Calculated properties

Q: What does ωB97M-V//ωB97X-D3(BJ) give for gaseous MnI(CO)5 (name: pentacarbonyliodomanganese) (remark: not checked against measurements; the double hybrid and the other functionals disagree; probably a little low, as the bonds to iodine come out too short)?
A: The vertical electron affinity is 0.43 eV.

Task: estimate the DFT-PBEsol result for TiO2 (anatase, 12 f.u.) with 1 of the Ti sites occupied by Ba and 1 of the O sites vacant (minimum-energy configuration among those examined, symmetry P1, at zero applied stress, ideal anatase axes ordered a ≤ b) (remark: the same calculation in PBEsol on the r2SCAN+rVV10 structure missed its lab check; the anatase cell is partly reconstructed).
Answer: ε∞ along a 5.97, bb component of the electronic dielectric tensor 6.24 and optical dielectric constant along the c axis 5.68

Task: estimate the DFT-r2SCAN result for Ti substituting for Si at the asymmetric 82° grain boundary (-1 3 -2)/(-1 0 1) in C54 TiSi2 (lowest arrangement found, 4.97 antisite atoms per nm², with a the shortest axis and c the longest) (remark: not checked against measurements; a lower structure may exist).
Answer: mean energy of segregation per antisite defect from a substitutional lattice site in bulk TiSi2 (negative if exothermic) -1.35 eV

Q: What does r2SCAN on HSE06 geometries give for N-site As in AlN (charge +1, spin 1/2, about C3v symmetry, nucleus: Al with 4 N at 1.90 to 1.91 Å, 3.13 Å from the atom with the most spin)?
A: The e²qQ/h of ²⁷Al is 1.16 MHz and the net unpaired spin inside the atomic Voronoi polyhedron is 0.003 electrons.

Q: What does r2SCAN+rVV10 give for intralayer Li interstitial in free-standing monolayer 2H-WSe2 (remark: the same atoms are lower as another defect; such values missed their lab check)?
A: The (0/−) charge transition level above the VBM is 1.32 eV, the (0/−) charge transition level below the CBM is 0.39 eV, the ε(0/-1) − E_vac is -4.03 eV, the (−/2−) charge transition level above the VBM is 2.19 eV, the (−/2−) charge transition level below the CBM is -0.49 eV and the ε(-1/-2) − E_vac is -3.15 eV.

Q: What does r2SCAN+rVV10 give for an adatom of Ti on free-standing monolayer 1T-SnSe2?
A: The preferred charge state when the Fermi level lies at the middle of the band gap is 1 e.

Q: What does ωB97X-D3(BJ) give for gaseous InCl(NEtMe) (name: chloro(ethylmethylamido)indium)?
A: The charge on the In atom from Hirshfeld population analysis (HPA) is 0.25 e, the charge on the Cl atom from Hirshfeld population analysis (HPA) is -0.40 e, the Hirshfeld charge on the NEtMe ligand is 0.15 e, the net Hirshfeld spin population at the In site is 0.01, the net Hirshfeld spin population at the Cl site is 0.02 and the sum of Hirshfeld atomic spin populations over the ethylmethylamido ligand is 0.97.

Q: What does harmonic transition-state theory on rev-vdW-DF2 give for Mo(NH2)(CO)3* → Mo(NH)(CO)3* + H* on the Mo/N-terminated β-Mo2N(001) surface (remark: this method missed its lab check on barriers)?
A: The log10(k1/s⁻¹), forward step, T = 200 °C is 2.8, the log10(k1/s⁻¹), forward step, T = 300 °C is 4.6, the log10(k1/s⁻¹), forward step, T = 400 °C is 5.9 and the lg(k_rev/s⁻¹) at 300 °C, site-normalised, unit coverages is 2.1.

Q: What does r2SCAN ΔSCF on r2SCAN+rVV10 geometries give for a Cl atom (bonded to 3 Ru of the surface; one of 3 alike) of reacted MoOCl4 (split into ClMoO (on Ru) and 3 × Cl (on Ru)) on clean Ru(0001) (surface concentration Γ = 0.99 nm⁻²) (remark: its lab check passed, but had no case like this; other products may be lower)?
A: The Cl 2p3/2 BE (vs. EF, one-point calibration to experiment) is 198.83 eV.

Q: What does PBE0-D3(BJ)//ωB97X-D3(BJ) give for the reactant complex of the gas-phase reaction Hf(CH3O)3Cp + C6H5OH → Hf(OC6H5)(CH3O)3 + CpH (singlet; second reactant: a molecular model of a phenolic hydroxyl; surface modeled: an oxidised carbon mask, or a resist) (remark: not checked against measurements)?
A: The H_rel (298 K, separated reactants as zero) is -40.7 kJ mol⁻¹.

Q: What does PBEsol + non-self-consistent spin-orbit coupling on rescaled r2SCAN geometries give for an isolated 1.1 nm thick (11-20) slab of Os in P63/mmc (d = 8 ML, current parallel to [0001], T = 300 K) (remark: not checked against measurements; the relaxation wasn't fully converged; functionals differ widely on its moments)?
A: The ballistic conductance normalised to width is 9.24 G₀/nm, the ballistic conductance per unit area is 0.655 ×10¹⁵ S/m², the ratio of ballistic conductance per cross-sectional area to that of the bulk is 0.470 and the fraction of bulk conductivity at the same constant scattering time is 0.163.

Q: What does DFT (LDA) give for wurtzite-type AlN with antimony substituted on 8.33% of the cation sites (fully relaxed, single Al44Sb4N48 SQS, single domain) (remark: the same calculation in r2SCAN+rVV10 missed its lab check)?
A: The piezoelectric coefficient d33 is 4.0 pm/V, the piezoelectric coefficient d31 is -1.9 pm/V, the piezoelectric coefficient d15 is -1.5 pm/V and the effective piezoelectric coefficient d33,f of a clamped film along c is 2.84 pm/V.